Simulation summary

[DFT (r2SCAN)] TaWSi4 (P4/mmm, no. 123): theoretical density = 9.48 g/cc, energy above the lowest-energy combination of other phases = 39 meV atom⁻¹, cohesive energy = 6.11 eV per atom, D(EF) = 0.18 per eV per atom
[G₀W₀@r2SCAN] B2 PtAl: inelastic lifetime τ of 2 eV electrons in the G0W0 approximation = 11.9 fs, inelastic mean free path (IMFP) of 2 eV electrons from G₀W₀ = 11.3 nm, inelastic mean free path (IMFP) of 5 eV electrons from G₀W₀ = 4.2 nm, quasihole lifetime at 2 eV from one-shot GW = 5.7 fs, hole λ_inel (2 eV, G₀W₀) = 5.4 nm
[DFT (r2SCAN)] (001) LiPN2 surface (I-42d, no. 122) (remark: may be polar): γ_surf = 2.62 J/m^2
[r2SCAN+rVV10] Zr3O3N2 (Cmcm, no. 63): cell volume per atom = 14.3 A^3/atom
[DFT (r2SCAN)] AgMgInSe3 (C2221), temperature: 300: lattice contribution to the thermal conductivity at room temperature, maximized over direction (Boltzmann equation, r2SCAN functional) = 1.41 W/(m K), average LTC at room temperature excluding isotope scattering, from r2SCAN Boltzmann transport calculations = 1.16 W/(m K), r2SCAN BTE 4ph share of heat-carrying phonon scattering at room temperature = 33.1 %, mean free path above which phonons carry half of the heat at room temperature (Boltzmann transport, r²SCAN) = 46.7 nm, r2SCAN phonon thermal conductivity in the a direction at room temperature from Boltzmann transport theory = 0.89 W/(m K), lattice contribution to the thermal conductivity along b at room temperature (Boltzmann transport, r2SCAN meta-GGA) = 1.14 W/(m K)
[DFT (r2SCAN)] SrIr3B2 (P6/mmm): theoretical density = 13.86 g/cc, energy above the lowest-energy combination of other phases = 34 meV atom⁻¹, cohesive energy = 6.50 eV per atom, D(EF) = 0.16 per eV per atom
[DFT (r2SCAN)] (101) HoTi2Ga4 surface (I4/mmm, no. 139): γ_surf = 1.40 J/m^2
[hybrid DFT (HSE06)] ordered CuInSe0.5S1.5 (C2, no. 5): largest eigenvalue of the κl tensor at room temperature (HSE06 + BTE) = 7.80 W/(m K)
[DFT (r2SCAN)] LiY4Ni3 (I4/mmm, no. 139): ΔHf = -0.21 eV per atom
[r2SCAN+rVV10] CaPb3Te4 (Cmmm, no. 65): lattice contribution to the thermal conductivity at room temperature, maximized over direction (Boltzmann equation, r2SCAN functional) = 1.60 W/(m K)
[r2SCAN+rVV10] palladium thiophosphate (P-3m1, no. 164): theoretical density = 3.57 g/cc, energy above the lowest-energy combination of other phases = -42 meV atom⁻¹, cohesive energy = 3.83 eV per atom
[DFT (r2SCAN)] (10-12) HfCrB4 surface (P6/mmm, no. 191): electron work function = 4.56 eV
[r2SCAN, from the optical spectrum] RhPtZn3Sn2 (P6_3/mmc, no. 194): Drude plasma frequency = 5.51 eV
[r2SCAN's bands with HSE06's correction to the gap (with spin-orbit coupling)] ordered Mg0.5Cd0.5GeP2 (I-4, no. 82), temperature: 600, carriers: electrons, doping: 19: computed band gap with SOC = 2.12 eV
[r2SCAN+rVV10] Tl4MgI6 (Im-3m): magnetic moment per atom = 0.00 μB/atom
[DFT (r2SCAN)] Hf3Pd4 (R-3, no. 148): theoretical density = 12.95 g/cc, energy above the lowest-energy combination of other phases = 16 meV atom⁻¹, cohesive energy = 5.80 eV per atom, D(EF) = 0.54 per eV per atom
[DFT (r2SCAN)] Ag3ZnIn (P-1): cell volume per atom = 17.7 A^3/atom
[DFT (r2SCAN)] HoMn2PN (Cmcm, no. 63): ΔHf = -1.12 eV per atom
[AMSET (on r2SCAN's bands)] irarsite (IrAsS) (P2_13, no. 198): μn (photodiode) = 211.0 cm²/Vs, hole drift mobility in the photodiode = 187.2 cm²/Vs
[r2SCAN+rVV10] chalcopyrite MgSnAs2: r2SCAN phonon thermal conductivity in the a direction at room temperature from Boltzmann transport theory = 12.88 W/(m K), lattice contribution to the thermal conductivity along b at room temperature (Boltzmann transport, r2SCAN meta-GGA) = 12.88 W/(m K), phonon thermal conductivity along the c axis at room temperature from r2SCAN Boltzmann transport calculations = 13.43 W/(m K), mean free path above which phonons carry half of the heat at room temperature (Boltzmann transport, r²SCAN) = 280.8 nm, average LTC at room temperature excluding isotope scattering, from r2SCAN Boltzmann transport calculations = 13.32 W/(m K), r2SCAN BTE 4ph share of heat-carrying phonon scattering at room temperature = 10.7 %
[a model fitted to full electron-phonon transport (PBEsol, on bands fitted to HSE06's)] ZnGa2GeN4 (Pmn2_1, no. 31), carriers: electrons: maximum n-type power factor (direction-averaged, from a model fitted to full matrix elements) = 14 μW/(cm K²)
[a calculation of effective masses (r2SCAN on HSE06's structure, without spin-orbit coupling)] HgGa4Sb4Te (R3m): magnitude of the exchange splitting of the conduction band edge = 0.00 eV, energy of the next band above the CBM at the same k-point, relative to the CBM = 0.39 eV, smallest separation ΔE_min to the next band for near-edge hole states = 0.00 eV, effective hole mass mh* along the direction of smallest mass = 0.24 m_e, hole effective mass in the heaviest direction = 0.82 m_e, absolute VBM offset between spin channels = 0.00 eV
[DFT (r2SCAN)] Nb6InSb (Pm-3, no. 200) (remark: the magnetic order is undecided): magnetic moment per atom = 0.07 μB/atom
[DFT (r2SCAN)] rock-salt strontium oxide (Fm-3m, no. 225): energy release (−ΔE) for reaction with water ice = 0.78 eV per molecule, mass of H₂O taken up from ice in the first step relative to the material's initial mass = 17.4 %
[hybrid DFT (HSE06)] Ag3CuS2 (I4_1/a, no. 88): highest Γ-point phonon frequency without LO–TO splitting (HSE06) = 384 1/cm, HSE06 differential Raman cross section per unit volume of the most intense peak between 150 and 450 cm⁻¹ = 533.3 10⁻⁹ per cm and steradian, total Raman scattering efficiency in the 150–450 cm⁻¹ range (HSE06, LO modes excluded) = 1959.3 10⁻⁹ per cm and steradian, area of the most intense Raman band in the 150–450 cm⁻¹ range as a percentage of the full-spectrum area (HSE06) = 15 %
[G₀W₀@r2SCAN, before the exciton] Ba3Mo2O9 (R-3c): computed G₀W₀ quasiparticle gap (excitonic effects neglected) = 4.78 eV
[r2SCAN+rVV10] Cu3HgI3 (C2/m): magnetic moment per atom = 0.00 μB/atom
[r2SCAN+rVV10] zinc cyanamide (I-42d, no. 122): theoretical density = 3.42 g/cc, energy above the lowest-energy combination of other phases = -121 meV atom⁻¹, cohesive energy = 4.91 eV per atom
[DFT (r2SCAN)] (001) ordered MgSiSb0.5P1.5 surface (C2, no. 5): γ_surf = 0.82 J/m^2
[derived from AMSET without the carriers' screening of phonons (r2SCAN's bands fitted to HSE06's, with spin-orbit coupling), and from the phonons' Boltzmann equation (r2SCAN)] Cd5Te4S (I-4), temperature: 300: n-type zT_max at 600 K with κ_lat extrapolated from 300 K = 0.128
[r2SCAN+rVV10] HgGeTe (Imm2, no. 44): ΔHf = -0.02 eV per atom
[DFT (r2SCAN)] ThRhC2 (Amm2, no. 38): G-modulus = 78 GPa, E-modulus = 205 GPa